r²SCAN gives the SnNiLi(010) surface in #59 (no spin) a specific surface energy of 0.7 J/m2. r²SCAN predicts that the PtNi₂CoSi₈(111) surface in #123 (no spin) has a specific surface energy of 1.1 J/m2. r2SCAN+rVV10 gives the Al₂Te₃O₉(101̄0) surface in #176 a specific surface energy of 0.6 J/m2. r2SCAN+rVV10 predicts that the (010) surface of Sc4Zr9S24 in C2/m has a specific surface energy of 0.9 J/m2. r²SCAN gives the (110) surface of ZnInGaON2 in Cc a specific surface energy of 1.4 J/m2. r²SCAN gives the PtPr(101) surface in #62 a specific surface energy of 1.1 J/m2. r²SCAN gives the Ni₂SiO₄(310) surface in #227 a specific surface energy of 1.8 J/m2. r²SCAN gives the NaBTeO₅(010) surface in #33 (remark: may be polar) a specific surface energy of 1.2 J/m2. r²SCAN gives the Al₅Ga₃Ge₆SiAs₉(331̄) surface in #8 a specific surface energy of 0.8 J/m2. r²SCAN predicts that the CuNiSr₂(001) surface in #38 (no spin) has a specific surface energy of 0.3 J/m2. PBEsol predicts that the (10-14) surface of Th2O2S in P-3m1 has a specific surface energy of 0.9 J/m2. r²SCAN gives the CuNd₂KS₄(131) surface in #63 a specific surface energy of 0.6 J/m2. r²SCAN gives the tetragonal Nb₃Si(210) surface a specific surface energy of 2.5 J/m2. r²SCAN gives the (100) surface of WC in Pm-3m a specific surface energy of 0.8 J/m2. In experiments on WC (P-6m2), the mean surface energy is 2.8 J/m². r²SCAN gives the Re₂V(213) surface in #139 a specific surface energy of 3.5 J/m2. r²SCAN predicts that the (101) surface of AcWO4Cl in P21/c (remark: perhaps lowered by a distortion) has a specific surface energy of 0.5 J/m2. r²SCAN predicts that the Heusler AlMnPd₂(331) surface has a specific surface energy of 1.6 J/m2. r²SCAN gives the (103) surface of MgZn3Se4 in I-42m a specific surface energy of 0.6 J/m2. r²SCAN gives the Ga₈Pd₃Tm₃(100) surface in #71 a specific surface energy of 1.4 J/m2. r²SCAN gives the AlBe₂Ir₃(011̄2) surface in #164 a specific surface energy of 2.6 J/m2. r²SCAN gives the Al₃ZnZr₁₆C₁₃S₇(0001) surface in #156 a specific surface energy of 0.0 J/m2. r²SCAN predicts that the RuW₂N(101̄1) surface in #187 has a specific surface energy of 3.4 J/m2. r²SCAN predicts that the GaTi₂GeC(001) surface in #11 has a specific surface energy of 1.4 J/m2. LDA predicts that the tetragonal BiOBr(001) surface has a specific surface energy of 0.1 J/m2.